Relaxed structures from a DFT study of interstitial H in amorphous In-Sn-Zn oxide (In:Sn:Zn = 1:1:1)

They can include metastable forms and reference structures, such as a clean host or a free molecule. Learned potentials proposed many of the starting structures, and made any amorphous part.

A periodic cell (HIn20O90Sn20Zn20, charge -1), relaxed in r2SCAN:
151
Lattice="12.3574 0 0 0 12.3574 0 0 0 12.3574" pbc="T T T"
In 10.292 7.699 0.138
O 11.603 1.024 0.163
O 0.104 7.598 0.173
Zn 6.557 9.236 0.176
O 11.71 4.066 0.31
O 10.761 9.8 0.364
In 0.829 5.673 0.614
O 8.391 8.658 0.864
O 1.868 9.93 0.871
O 4.174 0.208 1.101
Sn 9.222 10.817 1.141
O 7.085 2.075 1.291
O 7.181 10.934 1.326
O 2.498 7.025 1.39
O 1.092 1.992 1.521
O 6.72 6.391 1.452
Sn 4.617 6.729 1.504
O 4.976 8.79 1.525
Zn 12.307 9.722 1.497
Zn 6.636 4.247 1.644
In 3.754 10.599 1.614
O 4.546 4.576 1.746
O 9.744 0.275 1.997
Zn 5.693 0.964 1.966
Zn 2.66 1.067 2.056
Sn 11.735 1.01 2.227
In 10.546 4.776 2.247
O 9.951 6.978 2.223
O 10.554 2.678 2.325
O 0.152 5.654 2.528
Sn 8.015 7.471 2.52
O 12.261 11.453 2.459
Sn 8.665 1.937 2.556
O 8.34 4.033 2.577
Zn 3.332 4.203 3.173
O 0.035 8.647 3.184
O 9.189 10.229 3.163
O 2.69 11.755 3.151
Sn 7.173 10.744 3.347
O 5.15 10.75 3.418
O 7.336 0.424 3.454
O 4.775 6.74 3.501
In 1.524 7.134 3.454
O 2.703 2.461 3.552
O 6.983 8.742 3.636
H 4.045 1.978 3.66
O 4.983 1.584 3.786
Zn 11.002 7.356 3.85
In 1.127 10.588 3.924
In 4.869 8.713 3.999
O 7.869 6.243 4.134
O 2.665 8.954 4.054
O 12.127 1.367 4.184
O 2.518 5.465 4.301
O 10.468 5.323 4.353
Zn 4.176 12.165 4.395
Zn 8.74 4.283 4.55
O 8.931 2.277 4.587
Zn 5.912 5.607 4.625
In 1.473 1.998 5.219
In 9.834 10.351 5.155
Zn 10.667 1.62 5.42
O 9.885 8.187 5.399
O 11.948 10.317 5.423
O 7.533 10.777 5.427
In 7.651 0.749 5.523
In 5.085 3.179 5.497
O 0.537 6.867 5.494
Zn 11.79 5.164 5.675
O 2.038 11.772 5.759
O 9.632 12.317 5.866
Sn 8.382 6.873 6.037
Zn 2.784 9.067 6.008
O 4.792 9.359 6.048
O 0.925 3.909 6.122
O 6.361 6.964 6.053
O 5.178 12.241 6.056
O 3.274 1.996 6.339
O 8.291 4.893 6.344
Sn 2.315 5.51 6.297
O 3.416 7.206 6.402
Zn 12.1 8.417 6.392
O 6.71 2.242 6.606
O 0.054 1.164 6.83
Sn 6.12 10.677 6.938
Sn 0.453 11.449 6.999
O 3.979 4.461 7.053
O 1.369 9.454 7.19
In 3.407 0.133 7.367
O 10.052 2.35 7.353
Sn 5.092 7.699 7.408
O 11.134 5.006 7.507
Zn 9.991 0.229 7.763
O 8.996 7.192 7.935
O 11.108 10.944 7.896
In 11.981 3.03 7.959
In 8.554 3.698 7.972
O 6.586 9.015 8.006
O 7.276 11.999 7.984
O 1.62 6.083 8.12
Zn 3.135 2.989 8.176
O 11.803 8.046 8.36
O 4.687 11.123 8.359
In 6.132 1.434 8.479
O 1.686 11.924 8.538
Zn 5.29 4.648 8.697
In 1.659 8.118 8.798
O 3.814 8.539 8.831
O 4.108 1.466 8.929
Sn 10.704 6.391 8.897
O 5.723 6.496 8.868
O 1.395 3.292 8.951
O 6.77 3.382 9.103
O 9.209 0.647 9.419
In 7.944 8.206 9.457
O 8.925 10.041 9.508
O 9.336 4.899 9.56
In 11.018 9.734 9.669
O 3.686 4.457 9.826
Sn 1.701 5.046 9.861
Sn 4.459 10.098 10.024
Sn 7.797 11.578 10.04
O 11.947 5.378 10.239
O 11.513 2.546 10.326
O 6.558 0.728 10.429
O 10.079 7.8 10.371
O 1.09 9.561 10.409
Zn 4.966 7.207 10.52
Sn 1.319 11.645 10.476
O 11.672 11.666 10.466
O 1.967 6.924 10.594
O 6.324 10.278 10.768
O 3.305 11.457 10.889
Sn 10.323 0.882 11.039
Zn 3.863 0.98 10.993
O 1.797 1.141 11.13
Sn 10.354 4.188 11.145
O 6.882 7.623 11.119
In 7.012 2.449 11.495
O 3.924 8.804 11.452
O 9.159 2.568 11.565
O 1.87 4.181 11.825
O 8.959 11.861 11.751
O 4.861 2.282 11.857
In 4.277 4.188 11.875
Zn 7.577 6.012 11.926
Sn 0.6 2.48 11.987
O 6.566 4.398 11.987
O 4.352 6.224 11.98
Sn 1.991 8.361 12.016
O 9.506 5.635 12.324

A periodic cell (HIn20O90Sn20Zn20, charge -1), relaxed in HSE06:
151
Lattice="12.3574 0 0 0 12.3574 0 0 0 12.3574" pbc="T T T"
In 10.283 7.702 0.143
O 11.589 1.032 0.167
O 0.1 7.597 0.163
Zn 6.57 9.234 0.171
O 11.705 4.074 0.315
O 10.74 9.792 0.417
In 0.824 5.682 0.599
O 8.384 8.637 0.881
O 1.87 9.914 0.879
O 4.182 0.186 1.123
Sn 9.222 10.834 1.158
O 7.095 2.059 1.305
O 7.2 10.924 1.341
O 6.713 6.389 1.45
O 2.498 7.022 1.376
O 1.088 1.966 1.505
Sn 4.611 6.736 1.497
O 4.966 8.789 1.514
Zn 12.312 9.74 1.511
Zn 6.641 4.262 1.644
In 3.745 10.589 1.619
O 4.541 4.593 1.736
O 9.748 0.284 2.002
Zn 5.707 0.935 1.984
Zn 2.661 1.054 2.063
Sn 11.737 1.014 2.224
O 9.937 6.956 2.221
O 10.552 2.676 2.314
In 10.579 4.766 2.268
O 0.167 5.66 2.513
Sn 8.007 7.452 2.52
O 12.262 11.465 2.49
Sn 8.672 1.939 2.562
O 8.339 4.018 2.585
O 2.682 11.729 3.149
Zn 3.344 4.22 3.184
O 0.041 8.642 3.193
O 9.184 10.257 3.18
O 5.158 10.735 3.411
Sn 7.175 10.733 3.356
O 7.341 0.413 3.453
O 2.702 2.472 3.542
O 4.776 6.754 3.486
In 1.523 7.134 3.452
H 4.038 1.964 3.65
O 6.985 8.738 3.621
O 4.963 1.564 3.786
Zn 10.984 7.366 3.843
In 1.127 10.576 3.939
In 4.87 8.714 3.995
O 7.863 6.246 4.141
O 2.663 8.943 4.065
O 12.135 1.405 4.167
O 10.483 5.314 4.348
O 2.517 5.482 4.315
Zn 4.168 12.143 4.388
Zn 8.75 4.282 4.546
O 8.946 2.261 4.581
Zn 5.894 5.617 4.637
In 1.465 2.039 5.199
In 9.832 10.345 5.157
Zn 10.678 1.595 5.418
O 9.844 8.187 5.388
O 11.939 10.304 5.437
O 7.516 10.791 5.433
In 7.672 0.737 5.506
In 5.07 3.146 5.489
O 0.545 6.876 5.501
Zn 11.793 5.199 5.693
O 2.029 11.723 5.761
O 9.631 12.3 5.88
Sn 8.376 6.869 6.041
Zn 2.798 9.058 6.019
O 4.811 9.339 6.045
O 0.925 3.924 6.124
O 6.371 6.955 6.074
O 5.129 12.199 6.062
O 3.238 1.971 6.327
O 8.316 4.896 6.342
Sn 2.322 5.519 6.305
O 3.43 7.199 6.425
Zn 12.131 8.422 6.414
O 6.666 2.178 6.56
O 0.035 1.157 6.811
Sn 6.107 10.679 6.946
O 3.951 4.438 7.044
Sn 0.46 11.446 6.994
O 1.383 9.448 7.21
In 3.405 0.121 7.359
O 10.059 2.372 7.374
Sn 5.102 7.708 7.414
O 11.139 5.024 7.523
Zn 10.031 0.248 7.769
In 11.986 3.049 7.937
O 9.002 7.185 7.937
O 11.138 10.954 7.911
In 8.588 3.741 7.985
O 6.593 9.019 7.999
O 7.249 11.991 8.007
O 1.633 6.088 8.127
Zn 3.109 2.974 8.16
O 11.809 8.048 8.375
O 4.663 11.099 8.356
In 6.151 1.451 8.471
O 1.676 11.944 8.526
Zn 5.268 4.653 8.672
In 1.675 8.118 8.812
O 3.831 8.538 8.848
O 4.126 1.467 8.897
O 1.377 3.307 8.943
Sn 10.714 6.403 8.916
O 5.703 6.494 8.858
O 6.778 3.403 9.023
O 9.234 0.618 9.427
In 7.957 8.218 9.442
O 8.922 10.047 9.518
O 9.36 4.909 9.568
In 11.013 9.742 9.659
O 3.673 4.452 9.834
Sn 1.699 5.047 9.862
Sn 4.452 10.11 10.033
Sn 7.8 11.585 10.042
O 11.95 5.38 10.24
O 6.597 0.76 10.413
O 11.511 2.55 10.352
O 10.094 7.822 10.373
O 1.112 9.567 10.409
Zn 4.958 7.225 10.508
Sn 1.315 11.648 10.454
O 11.677 11.648 10.493
O 1.966 6.922 10.602
O 6.312 10.306 10.77
Zn 3.834 1.015 10.944
O 3.292 11.476 10.864
Sn 10.32 0.884 11.047
O 1.768 1.142 11.116
O 6.893 7.633 11.089
Sn 10.358 4.191 11.153
O 3.905 8.82 11.449
In 7.013 2.43 11.537
O 9.157 2.572 11.543
O 4.85 2.289 11.84
O 1.845 4.183 11.818
O 8.961 11.862 11.757
In 4.294 4.198 11.868
Zn 7.569 6.016 11.913
Sn 0.587 2.481 11.988
O 6.577 4.383 11.985
O 4.384 6.225 11.978
Sn 1.984 8.364 12.014
O 9.505 5.652 12.293

A periodic cell (In20O90Sn20Zn20), relaxed in r2SCAN:
150
Lattice="12.3574 0 0 0 12.3574 0 0 0 12.3574" pbc="T T T"
O 9.571 5.615 0.037
O 0.143 7.547 0.11
Zn 6.603 9.163 0.13
O 11.715 1.043 0.165
In 10.363 7.683 0.163
O 11.816 4.025 0.271
O 10.788 9.796 0.369
In 0.867 5.638 0.586
O 1.878 9.997 0.724
O 8.425 8.503 0.79
O 4.212 0.338 1.147
Sn 9.291 10.86 1.141
O 7.253 10.785 1.228
O 7.082 2.132 1.254
O 2.492 7.038 1.353
Zn 0.012 9.868 1.444
O 6.678 6.374 1.495
Sn 4.585 6.703 1.469
O 4.894 8.793 1.509
In 3.728 10.696 1.501
O 1.219 2.09 1.593
Zn 6.641 4.236 1.596
O 4.488 4.557 1.776
O 9.845 0.306 1.957
Zn 5.768 0.999 2.072
Sn 11.805 1.094 2.235
Zn 2.763 1.184 2.274
O 10.59 2.736 2.263
In 10.565 4.834 2.337
O 10.034 7.02 2.316
Sn 8.718 1.973 2.432
O 0.185 5.64 2.498
Sn 8.069 7.456 2.484
O 0.001 11.555 2.452
O 8.346 4.066 2.55
Zn 3.202 4.135 3.131
O 0.098 8.777 3.079
O 9.2 10.164 3.132
O 7.483 0.305 3.196
O 2.724 11.762 3.158
Sn 7.183 10.663 3.251
O 5.173 10.815 3.286
In 1.483 7.164 3.418
O 4.615 6.777 3.491
O 6.913 8.678 3.561
O 2.879 2.431 3.941
Zn 11.068 7.537 3.904
In 4.758 8.825 3.857
O 5.425 1.527 3.986
In 1.111 10.627 3.966
O 7.913 6.247 4.122
O 2.623 8.971 4.064
O 12.042 1.447 4.217
O 2.424 5.447 4.269
Zn 4.24 12.213 4.303
O 10.422 5.212 4.445
O 8.843 2.257 4.483
Zn 6.019 6.195 4.53
Zn 8.72 4.223 4.555
In 7.416 0.839 5.25
In 9.75 10.421 5.16
O 0.209 7.025 5.264
O 7.4 10.835 5.339
Zn 10.533 1.635 5.424
In 1.345 1.913 5.372
O 9.827 8.259 5.419
O 11.86 10.362 5.418
In 4.628 2.561 5.562
Zn 11.843 5.196 5.694
O 9.46 0.006 5.837
O 1.866 11.881 5.756
Zn 2.781 8.954 6.005
O 4.796 9.321 5.986
O 0.953 3.923 6.147
Sn 8.513 6.813 6.051
O 6.51 7.056 6.13
O 4.969 12.196 6.086
O 8.191 4.854 6.333
Sn 2.502 5.328 6.264
O 3.481 7.111 6.328
Zn 12.005 8.484 6.407
O 6.514 2.165 6.573
O 4.312 4.401 6.582
O 2.99 1.945 6.735
O 12.265 1.153 6.907
Sn 6.088 10.668 6.915
Sn 0.338 11.455 7.03
O 1.353 9.45 7.129
O 9.956 2.371 7.328
Sn 5.106 7.7 7.391
O 11.101 5.001 7.52
In 3.31 12.336 7.456
Zn 9.802 0.207 7.721
O 11 10.914 7.902
In 11.873 3.006 8.02
In 8.553 3.749 8.008
O 1.695 6.032 8.003
O 9.023 7.148 7.965
O 6.554 9.024 8.05
O 7.251 11.927 8.025
O 4.655 11.017 8.348
O 11.819 8.026 8.361
In 6.151 1.373 8.496
Zn 5.296 4.548 8.453
Zn 3.043 2.691 8.63
O 1.598 11.853 8.588
In 1.652 8.098 8.736
O 5.643 6.395 8.793
O 3.786 8.502 8.772
Sn 10.715 6.38 8.936
O 1.29 3.27 9.02
O 4.157 1.233 9.056
O 6.767 3.342 9.074
O 9.219 0.632 9.446
In 7.961 8.205 9.454
O 3.677 4.354 9.633
O 9.346 4.888 9.627
O 8.936 10.019 9.578
In 11.028 9.722 9.695
Sn 1.683 5.055 9.793
Sn 4.489 10.012 10.015
Sn 7.812 11.561 10.081
O 11.971 5.369 10.235
O 11.498 2.519 10.309
O 10.102 7.784 10.39
O 1.098 9.519 10.38
O 6.59 0.711 10.471
O 1.997 6.903 10.51
Zn 4.973 7.103 10.464
O 11.701 11.635 10.51
Sn 1.35 11.588 10.553
O 6.331 10.251 10.778
Sn 10.38 0.874 11.047
O 3.348 11.355 10.965
O 1.877 1.103 11.145
O 6.864 7.56 11.071
Zn 3.978 0.833 11.185
Sn 10.391 4.158 11.192
O 3.947 8.697 11.405
In 7.054 2.476 11.453
O 9.198 2.546 11.632
O 4.913 2.306 11.785
O 1.958 4.182 11.765
In 4.287 4.167 11.785
O 9.006 11.886 11.769
Zn 7.642 6.014 11.94
O 4.316 6.17 11.945
Sn 0.707 2.474 11.992
O 6.586 4.426 11.952
Sn 1.999 8.333 11.967
